DFT results

According to PET-MAD-S 1.6 (machine-learned potential), Zn$_{2}$SnSiP$_{4}$ [#82] has a shear modulus (VRH average) of 44.80 GPa, a polycrystalline Young's modulus (Hill) of 111.6 GPa, an elastic stiffness constant C$_{11}$ of 112.1 GPa, an elastic stiffness constant C$_{12}$ of 51.69 GPa, an elastic stiffness constant C$_{13}$ of 53.92 GPa and an elastic stiffness constant C$_{33}$ of 113.3 GPa.
At the SevenNet-0 (machine-learned potential) level, CuPd$_{5}$As [#123] shows a shear modulus (VRH average) of 40.33 GPa, a polycrystalline Young's modulus (Hill) of 111.0 GPa, an elastic stiffness constant C$_{11}$ of 198.2 GPa, an elastic stiffness constant C$_{12}$ of 118.7 GPa, an elastic stiffness constant C$_{13}$ of 134.8 GPa and an elastic stiffness constant C$_{33}$ of 170.0 GPa.
At the Stillinger-Weber (force field) level, Cd$_{3}$ZnS$_{2}$Te$_{2}$ [#160] shows a shear modulus (VRH average) of 27.65 GPa, a polycrystalline Young's modulus (Hill) of 70.79 GPa, an elastic stiffness constant C$_{11}$ of 88.88 GPa, an elastic stiffness constant C$_{12}$ of 33.75 GPa, an elastic stiffness constant C$_{13}$ of 34.13 GPa and an elastic stiffness constant C$_{33}$ of 102.6 GPa.
At the PET-OMat-S (machine-learned potential) level, LuScCS [#160] shows a shear modulus (VRH average) of 86.03 GPa, a polycrystalline Young's modulus (Hill) of 206.9 GPa, an elastic stiffness constant C$_{11}$ of 233.3 GPa, an elastic stiffness constant C$_{12}$ of 60.66 GPa, an elastic stiffness constant C$_{13}$ of 58.10 GPa and an elastic stiffness constant C$_{33}$ of 223.0 GPa.
According to EAM (force field), Ta$_{3}$Co$_{2}$Cu [#164] has a shear modulus (VRH average) of 56.98 GPa, a polycrystalline Young's modulus (Hill) of 155.4 GPa, an elastic stiffness constant C$_{11}$ of 273.9 GPa, an elastic stiffness constant C$_{12}$ of 162.3 GPa, an elastic stiffness constant C$_{13}$ of 108.5 GPa and an elastic stiffness constant C$_{33}$ of 414.3 GPa.
According to SevenNet-0 (machine-learned potential), BaHfAs$_{2}$ [#166] has a shear modulus (VRH average) of 23.21 GPa, a polycrystalline Young's modulus (Hill) of 61.41 GPa, an elastic stiffness constant C$_{11}$ of 82.23 GPa, an elastic stiffness constant C$_{12}$ of 36.49 GPa, an elastic stiffness constant C$_{13}$ of 48.05 GPa and an elastic stiffness constant C$_{33}$ of 96.61 GPa.
At the CHGNet 0.3.0 (machine-learned potential) level, Ca$_{2}$CoO$_{3}$ [#71] shows a shear modulus (VRH average) of 35.37 GPa, a polycrystalline Young's modulus (Hill) of 92.80 GPa, an isotropic Poisson ratio (VRH) of 0.312, a longitudinal wave velocity of the polycrystalline aggregate of 5.669 km/s, an aggregate shear-wave velocity V$_{S}$ of 2.964 km/s and an elastic-constant Debye temperature T$_{D}$ of 421.4 K.
According to PET-MAD-S 1.6 (machine-learned potential), Zn$_{2}$Cd$_{3}$S$_{2}$Te$_{3}$ [#44] has a shear modulus (VRH average) of 18.13 GPa, a polycrystalline Young's modulus (Hill) of 48.34 GPa, an ω$_{max}$(Γ) of the simulation cell of 289.1 cm-1, a formation energy referenced to the Imm2 phases of Cd$_{5}$S$_{2}$Te$_{3}$ and Zn$_{5}$S$_{2}$Te$_{3}$ of -2.760 meV per atom, an isotropic Poisson ratio (VRH) of 0.333 and a longitudinal wave velocity of the polycrystalline aggregate of 3.674 km/s.